Calculated properties

1. CdZn3Se3Te (P3m1), +0.75% uniaxial strain along [11-20]: HSE06 calculated lowest direct bandgap 0.703 eV, energy difference ΔE with respect to the unstrained lattice 0.276 meV per atom, axial stress under uniaxial loading (tensile positive) 0.450 GPa
2. Zr3Si3N8 (R-3m, #166): optB88-vdW calculated lowest direct bandgap 1.535 eV
3. β-gallia, pressurized to 10 GPa: r²SCAN average lattice thermal conductivity at 300 K 23.30 W/(m·K), mean κ_lat of the monoisotopic crystal at T = 300 K 23.62 W/(m·K); vs measured: Ga2O3 (β, C2/m) at ambient pressure: thermal conductivity = 21 W/(m K)
4. SnPbSi2O8 (Cmm2, #35): PBEsol E_f -1.94 eV per atom
5. LuScTe2BrCl (Pmm2), +1.5% biaxial strain in the (001) plane: r2SCAN+rVV10 energy difference ΔE with respect to the unstrained lattice 4.544 meV per atom, mean in-plane normal stress in the tension-positive convention 1.467 GPa
6. HfZrTiS6 (P312): HSE06+D3(BJ) B0 48 GPa
7. Zr3GeO8 (Pmmm, #47): rigid-ion Morse (force field) (remark: without LO-TO splitting) highest Γ-point phonon frequency 1015 cm^-1
8. SO3 (P21/c), +0.75% biaxial strain in the (001) plane: r2SCAN+rVV10 energy difference ΔE with respect to the unstrained lattice 0.238 meV per atom, mean in-plane normal stress in the tension-positive convention 0.389 GPa
9. NaGeP (P63mc, #186): B3PW91 calculated energy band gap 1.57 eV
10. Ga4B3P7 (R3m): r²SCAN E_f -0.24 eV per atom
11. K2FCl (R-3m, #166): r²SCAN cell volume per atom 24.3 Å³ per atom
12. D019 Ti3Sn (P63/mmc): CHGNet 0.3.0 (machine-learned potential) (remark: without LO-TO splitting) highest Γ-point phonon frequency 216 cm^-1
13. Cu3In (Pm-3m, #221): HSE06 DOS near EF (about ±0.2 eV) 0.223 states/eV per atom, mean Fermi velocity ⟨vF⟩ 14.62 10⁵ m/s
14. KAuSe (Cmcm): PBEsol (remark: without LO-TO splitting) highest Γ-point phonon frequency 236 cm^-1
15. CdSnBiSb (I212121): r²SCAN E_f -0.02 eV per atom
16. cubic calcium difluoride: vdW-DF3-opt1 lowest optical phonon frequency at Γ (imaginary shown as negative) 261.7 cm^-1